Relaxed structures from a DFT study of perovskite SrTiO3 with 1 Y for Ti and 1 F for O in 4 formula units; lowest arrangement found, stress-free

They can include metastable forms, forms that only their symmetry keeps from distorting, and reference structures, such as a clean host or a free molecule. Many lattices were held, and may come from another functional. Learned potentials proposed many of the starting structures, and made any amorphous part.

A crystal, started in the perovskite structure (1 F, 11 O, 4 Sr, 3 Ti and 1 Y atoms), relaxed in PBEsol with the lattice free:
20
Lattice="3.9292 3.9962 -0.013 3.9465 -4.0135 0.0167 -0.0038 0.0298 -8.0812" pbc="T T T"
Sr 7.854 0.023 -8.038
O 5.908 1.656 -8.046
Sr 4.037 -0.041 -7.941
O 1.96 -0.065 -6.36
O 4.001 -1.998 -6.196
Ti 1.955 -1.93 -6.157
O 3.967 1.876 -6.145
Ti 5.921 -1.958 -6.02
O 5.99 -0.099 -5.951
O 2.08 -1.886 -4.264
Sr 3.893 0.018 -4.285
Sr 3.951 -3.934 -4.182
O 1.997 1.748 -4.216
F 5.437 -0.105 -2.363
O 3.807 2.595 -2.197
O 4.149 -2.453 -2.079
Y 2.004 -1.941 -2.083
O 2.594 0.12 -1.898
Ti 2.067 1.858 -1.946
O 5.99 -1.835 -0.091
